Calculated properties

| compound | symmetry | theory | remark | formation energy [eV/atom] |
|---|---|---|---|---|
| Mg6SnAl | P4/mmm | SevenNet-l3i5 (machine-learned potential) | - | -0.05 |
| CoIr₂Nb | No. 63 | r2SCAN meta-GGA | - | -0.47 |
| In₃MgCa₄ | No. 166 | rev-vdW-DF2 | - | -0.44 |
| CoIrLu₂ | No. 123 | BLYP | doubtful: it includes the strain energy of another functional's geometry | -0.66 |
| PbFeCa₂O₆ | No. 87 | HSE06 hybrid DFT | not the ground state; doubtful: it includes the strain energy of another functional's geometry | -1.74 |
| Ba2CoNaN | P4/mmm | DFT-LDA | - | -0.34 |
| BaAgAlF6 | P312 | AM05 | doubtful: it includes the strain energy of another functional's geometry | -3.10 |
| MgCa₂Te₃ | No. 71 | PET-OMAD-S (machine-learned potential) | - | -1.37 |